Calculated properties

When VNb3C2N2 (#160) is calculated with LAK (remark: doubtful: it includes the strain energy of another functional's geometry), the enthalpy of formation is -0.80 eV per atom.
We ran PET-OMat-S (machine-learned potential) on Zn2AsBr (R3m) (remark: doubtful: it relaxed to a cell whose proportions differ from the given one's by over 8%) and found that its enthalpy of formation is -0.42 eV per atom.
We ran PBE+D3(BJ) on W4S5Te3 (Pm) and found that its enthalpy of formation is -0.56 eV per atom.
We ran LDA on Nb3HfS4O4 (#65) and found that its enthalpy of formation is -2.22 eV per atom.
We ran MACE-MPA-0 (machine-learned potential) on GaAlIn2N2As2 (#42) (remark: doubtful: it relaxed to a cell whose proportions differ from the given one's by over 8%) and found that its enthalpy of formation is -0.20 eV per atom.
When Sn2Au3Ag3 (#160) is calculated with PBEsol, the enthalpy of formation is -0.02 eV per atom.
When Nb2Se3Te (P3m1) is calculated with PBE+D3(BJ), the enthalpy of formation is -0.75 eV per atom.
When Al3TiN4 (#215) is calculated with PBE, the enthalpy of formation is -1.22 eV per atom.